Calculated properties

* amorphous ZrF4 model, top Zr atom (originally bonded to 6 F) carrying 4 Br (the surface has 4 F fewer), 1.39 nm² cell: r2SCAN+rVV10 (remark: a state may be metastable; one site of one small amorphous model) Bader net atomic charge (NAC) of Zr 2.52 e, sum of the Bader charges of the ligands -2.17 e, outward displacement of the Zr atom 0.15 Å, bond length from the Zr atom to its nearest bonded surface atom 2.02 Å, Nb(Zr–surface), remaining 3